Calculated properties

Crystal & Symmetry & Theory & Change of the gap with temperature near 300 K at a fixed lattice [meV/K] & Electronic permittivity in PBEsol & Static permittivity in PBEsol & Mean energy of the polar phonons in PBEsol [meV] \\
\hline
strontium hydride bromide & No. 129 & PBEsol & -0.622 & 4.1 & 9.9 & 36 \\